Calculated properties

tetragonal Al₃Zr(100) slab, film thickness 6.0 Å by r²SCAN -> density of states within about 0.2 eV of the Fermi energy 0.612 states/eV per atom
AgCl₂Li [#141], K incorporated on the Ag sublattice (K_Ag), 1 of 8 replaced by SevenNet-l3i5 (machine-learned potential) -> ΔE_sub -2.76 eV